DFT results

In8SnPb in C2/m
functional: HSE12
computed bandgap: 0.0 eV

In2AlGaSe6 in P1, at 6 GPa
functional: r2SCANh
computed bandgap: 2.1 eV

LaSeO3F in P-1, -3% uniaxial strain along [001]
functional: DFT-r2SCAN
remark: doubtful: two programs disagree under PBEsol
computed bandgap: 5.0 eV

AsNS2F6 in C2/m, at 0.5 GPa
functional: HISS
computed bandgap: 3.6 eV

magnesium hexafluorostannate in R-3
functional: DFT-HSE06
computed bandgap: 7.8 eV

chlorofluoromethane in P2_1
functional: HSE06+D3
computed bandgap: 8.0 eV

AuAg3 in I4/mmm, -3% biaxial strain in the (001) plane
functional: DFT-HSE06
computed bandgap: 0.0 eV

HfNb3CN3 in P3m1, on the lattice of HfZr3CN3
functional: DFT-HSE06
computed bandgap: 0.0 eV